formula & space group & system & functional & remark & result \\
\hline
triclinic CaGe$_{2}$O$_{5}$ & - & calcium on the germanium site ($\mathrm{Ca_{Ge}}$), on the 1a site, fractional coordinates 0, 0, 0 & DD-RSH-CAM & - & transition level above valence band (+1/-1) 1.49 eV; transition level below conduction band (+1/-1) 4.86 eV; transition level above valence band (-1/-2) 3.05 eV; transition level below conduction band (-1/-2) 3.30 eV \\
Sr$_{3}$W$_{2}$O$_{9}$ & C2/c & oxygen self-interstitial ($\mathrm{O_{i}}$) & r²SCAN with HSE06 band edges & - & transition level above valence band (+4/+3) 0.60 eV; transition level below conduction band (+4/+3) 3.69 eV; transition level above valence band (+3/+2) 1.23 eV; transition level below conduction band (+3/+2) 3.07 eV; transition level above valence band (+2/0) 1.37 eV; transition level below conduction band (+2/0) 2.93 eV \\
calcium metagermanate perovskite & Pnma & calcium on the germanium site ($\mathrm{Ca_{Ge}}$) & r²SCAN with HSE06 band edges & further charges may be stable & transition level above valence band (-1/-2) 1.52 eV; transition level below conduction band (-1/-2) 2.37 eV \\
pyrite-type RuS2 & Pa-3 & Br on S's site & HSE06 hybrid DFT & further charges may be stable & transition level above valence band (+1/0) 1.61 eV; transition level below conduction band (+1/0) 0.13 eV \\
CdZnTe2 & P-4m2 & N on Te's site & r²SCAN+rVV10 with HSE06 band edges & - & transition level above valence band (0/-1) 0.06 eV; transition level below conduction band (0/-1) 1.76 eV \\
bixbyite yttrium sesquioxide & - & complex formed by a hafnium-for-yttrium substitution and an aluminum-for-yttrium substitution ($\mathrm{Hf_{Y}}$–$\mathrm{Al_{Y}}$) & PBE0 & - & transition level above valence band (+2/+1) 1.02 eV; transition level above valence band (+1/0) 5.43 eV; transition level above valence band (0/-1) 5.70 eV \\
hexagonal lanthanum sesquioxide & P-3m1 & complex formed by a zirconium-for-lanthanum substitution and an aluminum-for-lanthanum substitution ($\mathrm{Zr_{La}}$–$\mathrm{Al_{La}}$) & r2SCAN meta-GGA & - & transition level above valence band (+1/-1) 3.92 eV \\
Y$_{4}$Hf$_{3}$O$_{12}$ & P-1 & hafnium self-interstitial ($\mathrm{Hf_{i}}$) & r²SCAN with HSE06 band edges & further charges may be stable & transition level above valence band (+4/+2) 4.33 eV; transition level below conduction band (+4/+2) 1.79 eV; transition level above valence band (+2/+1) 4.81 eV; transition level below conduction band (+2/+1) 1.31 eV; transition level above valence band (+1/0) 5.11 eV; transition level below conduction band (+1/0) 1.01 eV \\
anatase TiO2 & I41/amd & interstitial Mn & r²SCAN with HSE06 band edges & further charges may be stable & transition level above valence band (+3/+2) 3.42 eV; transition level below conduction band (+3/+2) 0.22 eV \\
SrZn$_{2}$O$_{3}$ & Immm & interstitial hydrogen atom ($\mathrm{H_{i}}$) & HSE06 hybrid DFT & further charges may be stable & transition level above valence band (+1/-1) 2.89 eV; transition level below conduction band (+1/-1) 0.10 eV \\
zinc-blende GaAs & F-43m & B on Ga's site next to O on As's site & r2SCAN meta-GGA & B_Ga–O_As(-3) has rearranged away from the named sites & transition level above valence band (-1/-3) 0.87 eV \\
ScGa$_{7}$N$_{8}$ & Cm & gallium vacancy defect ($\mathrm{Vac_{Ga}}$), Wyckoff 4b, (x, y, z) = (0.34, 0.25, 0.17) & HSE06 hybrid DFT & further charges may be stable & transition level above valence band (+3/+1) 1.39 eV; transition level below conduction band (+3/+1) 1.99 eV; transition level above valence band (+1/-1) 1.55 eV; transition level below conduction band (+1/-1) 1.84 eV; transition level above valence band (-1/-2) 1.87 eV; transition level below conduction band (-1/-2) 1.51 eV \\